crystal; symmetry; theory; ΔE(VB1–VB2) [eV]
C₄H₆N₄O; P2₁/c; r2SCAN+rVV10; 0.00